Simulation summary

At the r²SCAN+rVV10//rev-vdW-DF2 level, Al(CH3)2F(a) → Al(CH3)F(a) + CH3(a) on the molybdenum (321) surface (remark: this method puts whole depositions too far uphill) shows a ΔrE for separately adsorbed species of -0.65 eV.
According to RPBE//r²SCAN+rVV10, the reaction Ru(tmm)(CO)3 → Ru(tmm)(CO)2* + CO* (Ru(tmm)(CO)3 = tricarbonyl(trimethylenemethane)ruthenium) on bare W(110) (1.13 nm² cell) (remark: not checked against measurements) has a reaction energy from the separated reactants to the adsorbed products, with the surface annealed of -2.98 eV.
According to r²SCAN+rVV10//rev-vdW-DF2, the reaction AlHI* → AlH* + I* on Al/Ni-terminated NiAl(110) (remark: this method puts whole depositions too far uphill) has a ΔrE for separately adsorbed species of 0.02 eV.
According to optB88-vdW//rev-vdW-DF2, the reaction O2* → 2 O* on Ru(0001) precovered with 1.3 dmbd per nm² (1.59 nm² cell, dmbd: 2,3-dimethylbutadiene) (remark: not checked against measurements; an adsorbed state may be short-lived) has a ΔrE for separately adsorbed species of -3.91 eV.
At the rev-vdW-DF2 level, the decomposition of adsorbed RhF to Rh and F adatoms on Rh(111) precovered with 4.0 × 10¹⁴ I atoms/cm² (1.01 nm² cell) (remark: this method puts whole depositions too far uphill) shows a ΔrE for separately adsorbed species of 0.18 eV.
At the rev-vdW-DF2//r²SCAN+rVV10 level, the reaction O-H* + Ru(tmm)(CO)3 → O-Ru(CO)3(tmm·H)* (Ru(tmm)(CO)3 = tricarbonyl(trimethylenemethane)ruthenium) at a full inhibitor layer of benzotriazole (bound by benzotriazole + OH* → C6H4N3* + H2O; 2.1 per nm²), less one molecule per cell, on amorphous SiO2 surface with an OH density of 4.1 nm⁻² (1.45 nm² cell) (remark: not checked against measurements; one patch of a glass that a learned potential made; the reference layer relaxed to a lower form; the slab has a lower form) shows an E(adsorbed products) − E(separated reactants) of -0.60 eV.
At the rev-vdW-DF2 level, *AlFI2 → *AlI2 + *F on the Al/Co-terminated CoAl(110) facet (remark: this method puts whole depositions too far uphill; an adsorbate has partly split; a bond is so stretched that an adsorbate may be little more than its pieces) shows a ΔrE for separately adsorbed species of 1.09 eV.
According to RPBE//rev-vdW-DF2, the bond scission of adsorbed CH3C(C)CH3 that gives CH3C(C)CH2* and H* on iridium (111) (remark: not checked against measurements) has a ΔrE for separately adsorbed species of 0.14 eV.
At the rev-vdW-DF2//r²SCAN+rVV10 level, the reaction BH2* → BH* + H* (decomposition of an adsorbed fragment; the group's H moves to a surface Si atom that is three or more bonds from its site, and its B atom bonds to a surface Si atom that is two bonds from its site) at the two atoms of one dimer (Si-BH2 and Si-H) on otherwise clean silicon (001)-2×1 surface with one germanium atom just beneath the site (2.36 nm² cell) (remark: not checked against measurements; the surface rearranged as it relaxed) shows a reaction energy for forming the product at the most favorable site found of -0.65 eV.
According to rev-vdW-DF2//r²SCAN+rVV10, the reaction [C4H9O3P]H* + Hf(NEtMe)4 → [C4H9O3P]Hf(NEtMe)3* + HNEtMe (Hf(NEtMe)4 = tetrakis(ethylmethylamido)hafnium) at a full inhibitor layer of butylphosphonic acid (bound by BuPO3H2 + OH* → PC4H10O3* + H2O; 3.3 per nm²), less one molecule per cell, on amorphous HfO2 with 6.7 OH per nm² (1.19 nm² cell) (remark: not checked against measurements; one patch of a glass that a learned potential made; other bonds change too) has an E(adsorbed products) − E(separated reactants) of -0.82 eV.
According to optB88-vdW//rev-vdW-DF2, the bond scission of adsorbed CCCHCHO that gives CCCHCO* and H* on copper (111) (remark: not checked against measurements) has a ΔrE for separately adsorbed species of 0.96 eV.
According to r²SCAN+rVV10, the reaction SiMe2(NMe2)2 → SiMe2(NMe2)* + NMe2* (dissociative adsorption) on bare TiN(100) surface (1.16 nm² cell) (remark: not checked against measurements) has an energy change on going from the separated reactants to the product of -1.26 eV and a product energy referenced to the separated reactants, at the energetically preferred site found of -1.37 eV.
At the r²SCAN+rVV10 level, the etch step (*Si)2(*SiF)SiF + HF(g) → (*Si)2SiF2 + *SiHF (HF breaking the Si-Si dimer bond; doped with P; P in place of a subsurface Si, two bonds from the site) on (100) silicon with a 2×1 dimer reconstruction and every dimer atom singly F-terminated (1.18 nm² cell) (remark: not checked against measurements; a state is metallic, and so sensitive to the k-mesh; for very heavy doping, and the dopant's effect is uncertain by about 0.1 eV) shows an E_rxn (product minus isolated reactants) of -1.56 eV.
At the RPBE//r²SCAN+rVV10 level, the ligand transfer F* + Si(CH3)4 → CH3* + SiF(CH3)3, which hands CH3 to the added Al atom (originally bonded to 5 F) on defective α-AlF3(01-12) surface with one AlF3 added as an ad-unit (1.92 nm² cell) (remark: not checked against measurements; the product has a lower form) shows an E_rxn, isolated reactants to isolated products of 0.16 eV and an energy to desorb the gaseous product of 0.35 eV.